wz-AlN with a cation-site Dy concentration of 4.17%, stress-free, Al46Dy2N48 SQS supercell, one configuration by r²SCAN+rVV10 (remark: this method missed its lab check) => kt² 7.4 %
perovskite SrTiO3 with 2 Y for Sr and 1 Sr vacancy in 4 formula units, lowest arrangement found, stress-free, space group Pm, pseudocubic axes a ≤ b ≤ c, single domain at 0 K and fixed strain by DFT (PBEsol) (remark: the same calculation in r2SCAN+rVV10 missed its lab check; the cell is polar, so this may be a frozen ferroelectric's response; omits the quantum motion that keeps real SrTiO3 non-polar) => relative permittivity εr in the c direction from the D–E chord between ±1 MV/cm 82.8, P_ind along c (E = 1 MV/cm) 7.24 μC cm⁻², energy storage density at 1 MV/cm along c 3.50 J/cm³
gas-phase reaction PtMe2(cod) → PtMe2 + cod, cod: 1,5-cyclooctadiene by ωB97M(2)//PBE0-D3(BJ) (remark: not checked against measurements) => BDE at 298 K 259.9 kJ/mol
2H-MoSe2, H replacing Se by r²SCAN+rVV10 with HSE06 band edges (remark: this method missed its lab check) => (+/0) thermodynamic transition level above the valence band edge 0.38 eV, (+/0) thermodynamic transition level below the conduction band edge 1.02 eV, (0/−) thermodynamic transition level above the valence band edge 0.85 eV, (0/−) thermodynamic transition level below the conduction band edge 0.54 eV
Sr-doped rock-salt MgO (4 Sr replacing Mg in 16 formula units), single SQS, zero stress, space group Cm, pseudocubic a ≤ b ≤ c by DFT (PBEsol) (remark: not checked against measurements; its symmetry isn't settled; includes local shifts around the defects) => average Mg polar off-centering along a 0.008 angstrom, average polar shift of Mg in the b direction 0.008 angstrom, mean polar displacement Δ_Mg along c 0.047 angstrom
the reaction SiH2Cl* → SiHCl* + H* on Si-terminated tetragonal WSi2(112) by harmonic transition-state theory on optB88-vdW//rev-vdW-DF2 (remark: the same calculation in rev-vdW-DF2 missed its lab check on barriers) => base-10 logarithm of the forward reaction rate constant in s⁻¹ at 200 °C 6.4, base-10 logarithm of the forward reaction rate constant in s⁻¹ at 300 °C 7.4, base-10 logarithm of the forward reaction rate constant in s⁻¹ at 400 °C 8.0, log10(k_rev/s⁻¹) at 300 °C, per site at unit coverages 5.0
gaseous IrS3, name: iridium trisulfide by ωB97M-V without VV10//ωB97X-D3(BJ) (remark: spin-contaminated) => electric dipole moment 0.60 D
non-crystalline InGaZnO4 formed by cooling at 270 kelvin per picosecond, O atom (bonded to 1 In, 1 Ga and 1 Zn; 4.00 Å from the defect) at interstitial H (charge +1; as a hydroxyl; nearest metals Ga at 2.3 Å, Zn at 2.5 Å, Zn at 2.7 Å, In at 2.8 Å and In at 3.5 Å) by r2SCAN meta-GGA (remark: such values missed their lab check; a learned potential made the glass; includes a lasting rearrangement of the glass) => ¹⁷O quadrupolar coupling constant C_Q 5.95 MHz, asymmetry parameter η of the electric field gradient tensor 0.34